## O vacancy with 2 N in place of 2 O beside it near the interface of monoclinic HfO2(001) on amorphous SiO2, 0.7 Å from interface 1 in m-HfO2
HSE06 hybrid DFT results
remark: one site in one model; shallow levels aren't counted; involves a charge at which two N have bonded as N2 or its anion; the defect moves or rebonds away from this site; a nearby site is lower; a lower state of another sort isn't counted; includes a wider rearrangement of the stack; a more oxidized form may be more stable
lowest-energy charge state with the Fermi level at the valence-band maximum of monoclinic HfO2: 6 e
stable charge with the Fermi level at the CBM of monoclinic HfO2: -2 e